Calculated properties

When In4AlAs4Sb [R3m] is calculated with DFT (r2SCAN), the E_f is -0.38 eV per atom.

When Al2Si2S3O3 [P1] is calculated with r2SCAN+D3(BJ)-ATM (remark: doubtful: it includes the strain energy of another functional's geometry), the E_f is -1.85 eV per atom.

We ran WC on Al4AsSb3 [P-4m2] (remark: doubtful: it includes the strain energy of another functional's geometry) and found that its E_f is -0.20 eV per atom.

When LuZrZn6 [P-6m2] is calculated with hybrid DFT (HSE06) (remark: doubtful: it includes the strain energy of another functional's geometry), the E_f is -0.27 eV per atom.

When Cd3ZnSTe3 [P3m1] is calculated with DFT (r2SCAN), the E_f is -0.59 eV per atom.

When Cs2RbKI4 [Cmmm] is calculated with hybrid DFT (HSE06), the E_f is -1.71 eV per atom.

When K2HfNbO6 [Fm-3m] is calculated with SCAN, the E_f is -2.78 eV per atom.

When Na2AgAuTe2 [P-6m2] is calculated with N12, the E_f is -0.43 eV per atom.